Computed values

H/Si(110) (H-capped everywhere but the reacting site), band of the Si-H stretch of SiH bonded to Ge and two Si (one mode per cell) at the reacting site after the step SiH2Cl2(g) → SiH2Cl* + Cl* (at two bonded surface atoms (bare Ge and bare Ge)), 1.3 nm² cell / DFT (PBEsol) (remark: the product may have lower forms) / harmonic wavenumber: 2105 cm-1
dried a-SiO$_2$ with strained, exposed Si and 1.4 × 10¹⁴ free OH groups per cm², band of the symmetric C-H stretch of CH3 bonded to Si (3 modes per cell) at the reacting site after the step O-H* + SiMe3(NMe2) → O-SiMe3* + HNMe2, 1.5 nm² cell / rev-vdW-DF2 (remark: such values missed their lab check in r2SCAN+rVV10; one small patch, and a learned potential made the glass; the product may have lower forms) / harmonic wavenumber (intensity-weighted mean): 2936 cm-1
hydroxyl-covered (0001) face of alpha-Al$_2$O$_3$ with 15.3 bridged OH groups/nm², band of the Hf-O stretch of O bonded to two Al and Hf (mixed with the skeletal bend at Al bonded to six O; Al-O stretch of O bonded to two Al and Hf; one mode per cell) at the reacting site before the step O-HfCl3* + H2O → O-HfCl2(OH)* + HCl (earlier: HfCl4 binds at O-H and loses Cl as HCl), 1.4 nm² cell / DFT (PBEsol) (remark: such values missed their lab check in r2SCAN+rVV10) / harmonic wavenumber: 738 cm-1
m-HfO$_2$, barium-carbon pair (Ba$_{\mathrm{Hf}}$–C$_{\mathrm{O}}$), charge +2, at a 3-fold site of O, C1 symmetry, local vibrational mode: the 2nd highest of 3, mainly a stretch of O-C / HSE06 at r²SCAN's lattice (remark: its lab check passed, but had no case like this; the structure may be metastable in r2SCAN) / harmonic wavenumber: 1245 cm-1
4H-SiC (space group P63mc), interstitial C next to interstitial O, 4H polytype, charge +2, Cs symmetry, local vibrational mode: the 5th highest of 6 found about its light atoms, mostly of atoms other than the defect's C and O, in a phonon gap / r2SCAN meta-GGA (remark: its lab check passed, but had no case like this; further local modes may be missing) / harmonic wavenumber: 702 cm-1 / harmonic wavenumber (¹³C in place of ¹²C at a C 1.39 Å from the defect's C): 688 cm-1
β-Si3N4(0001) with 6.0 NH2 and 6.0 NH per nm², band of the Si-N stretch of NH2 bonded to Si (mixed with the motion of the slab's own bonds; one mode per cell) at the reacting site before the step N-MoF5* + N2H4 → N-MoF4(NHNH2)* + HF (earlier: MoF6 binds at N-H and loses F as HF; one surface proton had also moved), 1.5 nm² cell / r²SCAN+rVV10 (remark: such values missed their lab check in r2SCAN+rVV10; less sure, as it couples to atoms that were held) / harmonic wavenumber: 873 cm-1 / harmonic wavenumber with D in place of H: 827 cm-1